near-interfacial V_O in an amorphous Al₂O₃/In₃GaZn₂O₈ bilayer, both layers amorphous (2.1 Å into the amorphous Al2O3 from interface 2, total charge +2, reaction: H in the O vacancy + H on a nearby anion → the vacancy + H2) was studied in r²SCAN + harmonic transition-state theory (remark: one path at one site in one model; only H's modes are counted; no tunnelling; not checked against measurements), where its reverse H/D kinetic isotope effect at 125 °C equals 1.3 and its reverse H/D kinetic isotope effect at 400 °C equals 1.5.
Within r²SCAN + harmonic transition-state theory, Si dangling bond (Ge, O, Si back bonds) near the interface in HfO₂/SiO₂/Si₀.₇₅Ge₀.₂₅(001) strained to match Si (0.6 Å into the Si0.75Ge0.25 from interface 1, the upper (001) face of Si0.75Ge0.25 against SiO2, total charge -1, reaction: Si-H + H in a bond of the channel → bare Si + H2) (remark: one path at one site in one model; the bonds that change differ from those named; an end point may not be fully relaxed; more than one step, with one saddle converged; the path dips below its end; only H's modes are counted, with one too many at the saddle; no tunnelling; the same calculation in HSE06 missed its lab check) is found to have a reverse H/D kinetic isotope effect at 125 °C of 1.4 and a reverse H/D kinetic isotope effect at 400 °C of 1.4.